Simulation summary

Q: What does DFT (PBEsol) give for Bi substituting for Mo (site 2 of 2) in delta-MoN (P63mc) (1 in 16)?
A: The substitution energy E_sub is 6.6 eV.

Task: estimate the WC result for the (111) surface of Mn3Ge (Pm-3m) (8.3 Å film) (remark: doubtful: it includes the strain energy of another functional's geometry).
Answer: γ_surf 2.1 J m⁻²

Q: What does DFT (PBE) give for O substituting for N in rock-salt TiN (Fm-3m) (25% O)?
A: The N(E) within ~0.4 eV of E_F is 0.490 states/eV per atom.

Task: estimate the DFT (PBEsol) result for the face-centered cubic Ru (001) surface (21.0 Å film).
Answer: workfunction 5.1 eV
In experiments on Ru (P63/mmc), the work function is 5.52 eV ((001) face).

Q: What does DFT (PBE) give for a neutral P vacancy in AlB2N2P (Imm2) (30-atom cell, from the pure elements) (remark: doubtful: it includes the strain energy of another functional's geometry)?
A: The ΔE_f is -1.4 eV.

Q: What does PBE+D3 give for rhombohedral RbLaO₂ (R3̄m) (remark: doubtful: it includes the strain energy of another functional's geometry)?
A: The enthalpy of formation is -2.6 eV/atom.

Q: What does MEAM (force field) give for monoclinic Ni₃Al₄ (C2/m) (remark: doubtful: it relaxed to a cell whose proportions differ from the given one's by over 8%; without LO-TO splitting)?
A: The highest-frequency Γ mode without LO–TO splitting is 399 1/cm.

Q: What does DFT (PBE) give for trigonal Ir₃CuCo₂Al₆ (P3̄m1)?
A: The V/N is 13 Å3/atom.